Simulation summary

## orthorhombic CaMg2S3 [Immm]
r²SCANh results
computed largest energy gap near the Fermi level: 4.184 eV
computed highest occupied to lowest unoccupied eigenvalue gap: 4.184 eV

## cubic double perovskite AlO6Sr2Ta, Cd_Ta, site fraction 1/4
HSE06 results
computed largest energy gap near the Fermi level: 4.106 eV
computed highest occupied to lowest unoccupied eigenvalue gap: 0.000 eV
cell spin magnetic moment: 3 μ_B
highest spin magnetic moment among all atomic sites: 0.381 μ_B